DFT results

NaIrPbH6 [P3m1] / DD-r2SCANH with spin-orbit coupling / computed band gap 3.21 eV
SiSeS [Ima2] / hybrid DFT (HSE06) / computed band gap 3.71 eV
intermetallic MgZrIr<sub>2</sub> [P4/mmm] / DFT (r2SCAN) / computed band gap 0.00 eV
KLiSiAs2 [I-4m2] / hybrid DFT (HSE06) / computed band gap 0.95 eV